First-principles data

Formula  Symmetry  Method  Result
tetragonal Sn₃ZrLa₄  I4/mcm, No. 140  r2SCAN  states at Fermi level with spin-orbit coupling 0.67 per eV per atom
trigonal Bi₂Mg₂Pu  P3̄m1, No. 164  r²SCAN+rVV10  states at Fermi level with spin-orbit coupling 0.49 per eV per atom
hexagonal AuCeSb  P6₃/mmc, No. 194  r²SCAN+rVV10  states at Fermi level with spin-orbit coupling 0.05 per eV per atom
TaW2Mo  Imm2  r2SCAN  states at Fermi level with spin-orbit coupling 0.37 per eV per atom
orthorhombic Zr₃Hf  Pmm2, No. 25  r2SCAN  states at Fermi level with spin-orbit coupling 0.72 per eV per atom; cohesive energy with spin-orbit coupling 5.69 eV/atom
Ca2AgAu4Ga3  P-4m2  r2SCAN  states at Fermi level with spin-orbit coupling 0.40 per eV per atom
monoclinic Rh₄SbAs₃  Pm, No. 6  r2SCAN  states at Fermi level with spin-orbit coupling 0.44 per eV per atom
Yb3TaO6  C2/m  r2SCAN  states at Fermi level with spin-orbit coupling 1.62 per eV per atom
tetragonal Sn₂Ni₉Te  P4/mmm, No. 123  r2SCAN  states at Fermi level with spin-orbit coupling 0.63 per eV per atom
Y2Pt3Cu  P63/mmc  r2SCAN  states at Fermi level with spin-orbit coupling 0.42 per eV per atom; cohesive energy with spin-orbit coupling 5.60 eV/atom
orthorhombic SnNi₂Lu₆  Immm, No. 71  r2SCAN  states at Fermi level with spin-orbit coupling 0.65 per eV per atom
orthorhombic SnAlSr₂S₅  Cmc2₁, No. 36  r2SCAN  states at Fermi level with spin-orbit coupling 0.30 per eV per atom
orthorhombic WTbC₂  Pnma, No. 62  r2SCAN  states at Fermi level with spin-orbit coupling 0.29 per eV per atom
TiIrAu  C2/m  r2SCAN  states at Fermi level with spin-orbit coupling 0.52 per eV per atom
monoclinic Sn₃Ir₂  C2/c, No. 15  r2SCAN  states at Fermi level with spin-orbit coupling 0.34 per eV per atom
orthorhombic IrTaTi₂  Ama2, No. 40  r2SCAN  states at Fermi level with spin-orbit coupling 0.73 per eV per atom; cohesive energy with spin-orbit coupling 6.42 eV/atom
trigonal PdCeSbH  P3m1, No. 156  r2SCAN  states at Fermi level with spin-orbit coupling 0.51 per eV per atom
Nb3Sb  Pm-3n  r2SCAN  states at Fermi level with spin-orbit coupling 0.33 per eV per atom
orthorhombic BiSn  Imm2, No. 44  r²SCAN+rVV10  states at Fermi level with spin-orbit coupling 0.49 per eV per atom
tetragonal AlAuAg₂  P4/nmm, No. 129  r2SCAN  states at Fermi level with spin-orbit coupling 0.26 per eV per atom
orthorhombic Sn₃Ni₂La₃  Cmcm, No. 63  r2SCAN  states at Fermi level with spin-orbit coupling 0.42 per eV per atom
Sc6Mg5Tl  Cmmm  r2SCAN  states at Fermi level with spin-orbit coupling 0.79 per eV per atom
HfReSi2  Pbam  r2SCAN  states at Fermi level with spin-orbit coupling 0.46 per eV per atom
tetragonal BiSn₅Sb₄  I4/mmm, No. 139  r²SCAN+rVV10  states at Fermi level with spin-orbit coupling 0.39 per eV per atom